- the reaction MoOCl2* → MoCl2* + O* on Si-terminated Mo5Si3(110): harmonic transition-state theory on rev-vdW-DF2 (remark: this method missed its lab check on barriers) log10 of the forward rate constant in s⁻¹ at 200 °C 4.7, log10 of the forward rate constant in s⁻¹ at 300 °C 6.2, log10 of the forward rate constant in s⁻¹ at 400 °C 7.2, lg(k_rev/s⁻¹) at 300 °C, site-normalised, unit coverages 0.3
- gas-phase reaction SiCl3I → SiCl3 + I: ωB97M-V//PBE0-D3(BJ) ΔH_rxn at 298 K 294.8 kJ/mol
- amorphous In-Ga-Zn oxide (In:Ga:Zn = 2:3:1), Ga atom (bonded to 4 O; 3.35 Å from the defect) at interstitial H (charge -1; as a hydroxyl; nearest metals Zn at 2.5 Å, Ga at 2.5 Å, Ga at 2.6 Å, Ga at 2.8 Å and Ga at 3.2 Å): DFT (r2SCAN) (remark: such values missed their lab check; a learned potential made the glass; metals trap two of the electrons, and in HSE06 such forms are almost never as stable as charge +1) ⁷¹Ga C_Q 15.2 MHz, quadrupolar asymmetry parameter ηQ 0.34
- freestanding HfO2 membrane with (010) faces and 6 cation layers, derived from the polar oIII polymorph (Pca2_1), c-axis polarization, 1 HCl added to each side of the slab, in-plane cell area 26 Å²: r2SCAN+rVV10 (remark: not checked against measurements) surface relaxation of the metal-layer spacing d_1,2 compared with the bulk crystal (first layer outermost, mean of both surfaces) -1.6 %, surface relaxation of the metal-layer spacing d_2,3 compared with the bulk crystal (first layer outermost, mean of both surfaces) 0.1 %, surface relaxation of the metal-layer spacing d_3,4 compared with the bulk crystal (first layer outermost, mean of both surfaces) -0.5 %
- SiC (silicon carbide) (space group P63mc), C vacancy at the C core of the basal 90° Shockley partial, 4H polytype, Burgers vector 1/3⟨1-100⟩, line along ⟨11-20⟩, glide plane (0001), core structure: glide set, with the double-period reconstruction, one defect per 12.3 Å of line: HSE06 on r2SCAN geometries (remark: the same calculation in r2SCAN missed its lab check in Si) binding energy to the dislocation (positive = attractive) at a Fermi level 0.49 eV above the VBM 1.50 eV, binding energy to the dislocation (positive = attractive) at a Fermi level 2.91 eV above the VBM 4.07 eV
- gaseous RuMeCl2⁻, triplet, anion of: dichloro(methyl)ruthenium: PBE0-D3(BJ)//ωB97X-D3(BJ) (remark: the singlet is spin-contaminated, so the true gap is probably about twice this) singlet–triplet electronic energy gap (ES − ET) 0.37 eV
- a-SiO2 (4.1 OH/nm²), reaction O-H* + HfCp(OMe)3 → O-Hf(C5H5)(OMe)2* + MeOH (HfCp(OMe)3 = (cyclopentadienyl)trimethoxohafnium) at a full inhibitor layer of bis(dimethylamino)dimethylsilane (bound by SiMe2(NMe2)2 + H* → SiC4H12N* + C2H7N; 2.1 per nm²), less one molecule per cell,, surface cell area 1.45 nm²: ωB97M-V//r2SCAN+rVV10 (remark: not checked against measurements; one patch of a glass that a learned potential made; the reference layer relaxed to a lower form; the slab has a lower form) TS energy relative to separated reactants -0.74 eV, Ea from the adsorbed state 0.23 eV, ΔE‡ shift of the TS level by the inhibitor (inhibited − uninhibited, best site on each) 0.33 eV, reaction energy with the products still adsorbed, referenced to the separated reactants -1.14 eV, net reaction energy with reactants and products at infinite separation -0.71 eV
- cubic diamond (carbon), Co_{C}, lowest formation energy configuration for each q: DFT (r2SCAN) algebraically smallest eigenvalue of Pij, the elastic dipole tensor, in the -1 charge state with EF at the valence-band edge (positive if the crystal expands) 15.9 eV, median eigenvalue of Pij for q = -1 and EF = Ev (positive = lattice expansion) 28.8 eV, most positive principal value of the elastic dipole tensor for charge state -1, Fermi level pinned at the VBM (positive for an expansive defect) 28.8 eV
- parallel bilayer of BN in Ab Ab stacking, under 2 GPa of vertical compressive stress, atomic planes lettered upward, capitals mark anions: HSE06-D3(BJ) on r2SCAN+rVV10 geometries (remark: not checked against measurements; sensitive to the layer spacing, which this method didn't relax) energy (enthalpy) relative to Ab Bc stacking 39.66 meV per unit cell
- hexagonal gallium nitride, Ru_{Ga}, net magnetization 1 μB (q = 0), 2 μB (q = -1), metastable geometry for q = -1: r2SCAN + one-dimensional multiphonon theory with HSE06 coupling (remark: the carrier changes its orbital on the way; one charge would lose its carrier to a band; such values missed their lab check badly, and real capture can be far faster) direct multiphonon electron capture cross-section at room temperature, charge state 0 4.9e-20 cm²
- hcp rhenium, r²SCAN geometry: r2SCAN + Boltzmann transport with a constant relaxation time (remark: this method missed its lab check on Hall coefficients for a constant mean free path; the lattice has imaginary phonons at 295 K in one or more functionals) low-field Hall coefficient R0 for H ∥ a at T = 295 K 1.05 ×10⁻¹⁰ m³/C, ordinary Hall coefficient R0 in the low-field limit (T = 295 K, H ∥ c, negative for electrons) 2.17 ×10⁻¹⁰ m³/C, direction-averaged ordinary low-field Hall coefficient RH at 295 K (negative for electrons) 1.42 ×10⁻¹⁰ m³/C
- gas-phase DI process e⁻ + Ir(C2H4)(CO) → 2e⁻ + Ir(C2H4)⁺ + CO: r2SCAN-D4//ωB97X-D3(BJ) (remark: not checked against measurements) Eth (thermochemical, 0 K) 10.27 eV
- gaseous GeH3(NEtMe): PBE0-D3(BJ) dipole moment of the molecule, μ 0.49 D, energy of the highest-lying occupied molecular orbital -6.27 eV, calculated HOMO–LUMO gap 6.04 eV, zero-point correction 351.0 kJ/mol, S° at T = 298 K 371 J/(mol K), harmonic frequency of the mode with the highest IR intensity 841 cm⁻¹
- layer of atomic O on the Si-terminated tetragonal MoSi2(112) surface, 4.8 O/nm²: r2SCAN+rVV10 on rescaled rev-vdW-DF2 geometries (remark: the same calculation in rev-vdW-DF2 missed its lab check on pure metals) mean adsorption energy per O atom (O taken from gaseous H2O minus H2, negative if exothermic) -1.13 eV
- amorphous InGaZnO4 (cooled at 3 K/ps), O atom (bonded to 2 Ga and 1 Zn; 2.96 Å from the defect) at interstitial H (charge -1; as H on metal; nearest metals Zn at 1.6 Å, In at 1.8 Å, In at 3.4 Å, In at 3.4 Å and Zn at 3.4 Å): DFT (r2SCAN) (remark: not checked against measurements; a learned potential made the glass; usually not the lowest form at this charge; includes a lasting rearrangement of the glass; without the cell's charged background, about 0.2 eV higher per unit of positive charge; with the core hole its sign may differ) initial-state contribution to the O 1s binding energy shift from the average over O atoms in the defect-free film 0.37 eV, ΔEB(O 1s, initial state) with respect to the same site in the defect-free cell 0.19 eV
- single gas-phase pair of neutral Mg and Cr atoms, lowest state found, E(AB) − E(A) − E(B): scalar-relativistic PBE0 (remark: not checked against measurements) interaction potential at an internuclear distance of 0.15 Å 9994.2 eV, interaction potential at an internuclear distance of 0.2 Å 5699.7 eV, interaction potential at an internuclear distance of 0.25 Å 3588.0 eV, interaction potential at an internuclear distance of 0.3 Å 2442.1 eV, interaction potential at an internuclear distance of 0.35 Å 1684.2 eV, interaction potential at an internuclear distance of 0.4 Å 1167.5 eV
- dissociation of adsorbed AlFI into adsorbed AlI and F on the Al/Ni-terminated NiAl(110) surface: r2SCAN+rVV10//rev-vdW-DF2 (remark: this method puts whole depositions too far uphill) reaction energy for separately adsorbed reactants and products 0.84 eV
- dissociative electron ionisation of an isolated CH3CCl3 molecule giving neutral CH3CCl2, Cl⁺ and 2 outgoing electrons, parent molecule: 1,1,1-trichloroethane: CCSD(T)//ωB97X-D3(BJ) Eth (thermochemical, 0 K) 16.04 eV
- rocksalt MgO/CaO (001) superlattice, alternating layers 2 and 2 cation planes thick, unstressed, P4/nmm structure, pseudocubic setting with a ≤ b: DFT-PBEsol (remark: the same calculation in PBEsol on the r2SCAN+rVV10 structure missed its lab check) aa component of the electronic dielectric tensor 3.69, ε∞ along b 3.69, cc component of the high-frequency dielectric tensor ε∞ 3.58
- a-InGaZnO (In:Ga:Zn = 1:4:1), In atom (bonded to 6 O at 2.07 to 2.33 Å), undefected host, quenched structure no. 1: DFT (r2SCAN) (remark: such values missed their lab check, which had only other elements; a learned potential made the glass) ¹¹⁵In C_Q 213 MHz, quadrupolar asymmetry parameter ηQ 0.40
- single gas-phase pair of neutral Lu and Pt atoms, lowest-lying state found, classical elastic scattering, repulsive part of the interaction, Pt initially at rest, vs. Lu lab kinetic energy: scalar-relativistic r2SCAN (remark: not checked against measurements) Sn at 190 eV 484 eV Å², Sn at 569 eV 992 eV Å², Sn at 1897 eV 2020 eV Å², Sn at 5691 eV 3610 eV Å²
- β-gallium(III) oxide, C_{O}, oxygen site having 3 gallium neighbours, mean distance 1.87 Å, excess of spin-up over spin-down worth 1 μB at charge +1 and 0 μB at charge 0: DD-r2SCAN (remark: one charge is never the lowest (negative U); such barriers missed their lab check, and real ones can be far lower) classical barrier for electron capture at charge state +1 (configuration-coordinate diagram) 0.22 eV, nonradiative electron capture barrier in the Marcus approximation, charge state +1 before capture 0.30 eV
- Si (silicon) (space group Fd-3m), ordered alloy with Ge on 1 of 32 Si sites, neutral Si31Ge supercell, space group I-43m, uniaxial tension along [111], all other stress components relaxed: DFT (r2SCAN) (remark: not checked against measurements; earlier instabilities weren't tested) theoretical tensile strength, taken at the first true-stress peak 21.1 GPa, engineering tensile strain at peak stress 17.5 %, relative change in ideal tensile strength (ITS) compared with the undoped material -1.2 %
- beryllium- and silicon-codoped wurtzite AlN, with 4.17% and 4.17% of cation sites occupied, respectively, fully relaxed, single Al44Be2Si2N48 SQS: hybrid DFT (HSE06) (remark: not checked against measurements) a-axis lattice parameter 3.088 Å, lattice constant c 4.943 Å